Q: What does DFT-HSE06 give for a tetragonal Ag2MgSe4Sn(112) slab (No. 82) (Se (out of 4 Se) termination above Ag2MgSn, from the bulk band edges)?
A: The CBM depth below vacuum is 5.70 eV.

Task: estimate the r2SCAN+rVV10 result for a rhombohedral SSb2Te2(0001) slab (No. 166) (Te termination above Sb).
Answer: E_cleav 20.1 meV Å⁻² and direction-averaged surface stress (tensile positive) 0.1 N/m

Q: What does r2SCAN with HSE06 band edges give for Sc_Bi in monoclinic BiO6ScSr2 (No. 14)?
A: The photoluminescence linewidth at room temperature for recombination of a conduction-band electron with the defect in charge state -1 is 0.60 eV.

Q: What does DFT-r2SCAN give for the random-alloy phase of (Nb0.75Mo0.25)2O5 (No. 15)?
A: The mixing energy is 16.6 meV/atom, the ΔH_mix/[x(1 − x)] is 0.310 eV per shared site, the total spin moment per atom is 0.07 μ_B/atom, the density ρ is 5.30 g cm⁻³ and the relative volume deviation from Vegard's law is 0.1 %.